Simulation summary

Formula & Symmetry & Case & Functional & Calculated band gap [eV] \\
\hline
Ba$_4$IrCuZn$_2$(11$\bar{2}$0) surface & P$\bar{6}$m2, no. 187 & 8.9 Å thick film & DFT-HSE06 & 0.00 \\